Simulation summary

ωB97X-D3(BJ) predicts that the gas-phase reaction TiBr4 + CH3SH → Ti(CH3S)Br3 + HBr has an entropy of activation at 298 K and 1 bar (singlet pathway, from separated reactants) of -149.8 J/(mol K) and a ΔE_ZPE (singlet TS minus separated reactants) of -6.1 kJ mol⁻¹.
ωB97X-D3(BJ) gives the gas-phase abstraction SiH(N(CH3)2)3 + NH2 → Si(N(CH3)2)3 + NH3 an entropy of the doublet transition state relative to the separated reactants at 298 K and 1 bar of -120.5 J/(mol K) and a vibrational zero-point component of Δ‡H on the doublet PES referenced to the separated reactants of 1.5 kJ mol⁻¹.